Calculated properties

Compound & Space group & System & Theory & Result \\
\hline
HgZnGe$_{2}$Bi$_{4}$ & I-4, No. 82 & - & SevenNet-l3i5 (machine-learned potential) & bulk modulus B 35 GPa \\
H$_{3}$OI & R3m, No. 160 & - & HSE06+D3 & lattice parameter a 5.329 Å; crystal density 2.807 g/cm3; average nearest-neighbor distance ⟨d$_{NN}$⟩ 1.269 Å; mean interatomic distance between iodine and its 3 nearest neighbouring atoms 2.307 Å \\
Fe6BSi2 & P-62m & - & r²SCAN+rVV10 & magnetic moment 1.48 μB/atom \\
Cu$_{4}$Sn & I4/m, No. 87 & -1.6% biaxial strain in the (001) plane & optB88-vdW & near-Fermi-level density of states (DOS, window half-width ≈ 0.2 eV) 0.268 states/eV per atom; E(ε) − E(0) 2.024 meV per atom; average in-plane stress (tensile positive) -1.735 GPa \\
CsAgCaTe2 & I-4m2 & - & r2SCAN & lowest ω$_{opt}$(Γ) (< 0 if imaginary) 40.75 cm-1; average high-frequency dielectric constant 5.032; mean long-wavelength refractive index 2.243; linear birefringence (e-ray index minus o-ray index) -0.143 \\
RhNi4Al5 & P4/mmm & - & PET-OMat-S (machine-learned potential) & ΔE$_{f}$ -0.73 eV atom⁻¹ \\
Pb$_{2}$Cd$_{2}$S$_{3}$Se & R-3m, No. 166 & +2.4% shear strain between [1-100] and [0001] & TASK & computed lowest direct band-gap energy E$_{dir}$ 1.978 eV \\
Y$_{2}$In$_{2}$GaN$_{5}$ & R-3m, No. 166 & - & TPSS & electron band mass 0.14 m₀ \\